Compound; System; Functional; Remark; Formation energy of the defect with charge q = -1 [eV]; Formation energy of the defect with charge q = -2 [eV]
O interstitial in the interfacial region of Al₂O₃ on Ga-terminated (001) GaAs; 2.4 Å into the GaAs from interface 2, the lower cation-terminated (001) face of GaAs against Al2O3, bonded to 1 As + 1 Ga at charge 0, bonded to 4 Ga at charge -2, Fermi level at the VBM of GaAs, against O2 molecules; r2SCAN; "one site in one model; its depth differs with its charge; not checked against measurements"; 0.79; 0.81